Calculated properties

CrMnMg<sub>14</sub>O<sub>16</sub> (Pmmm, no. 47)
functional: r²SCAN+U
maximum spin moment within an atomic sphere: 4.14 μ_B

yttrium chromate(V) (YCrO<sub>4</sub>) (I4<sub>1</sub>22, no. 98)
functional: hybrid DFT (HSE06)
calculated E<sub>gap</sub>: 1.98 eV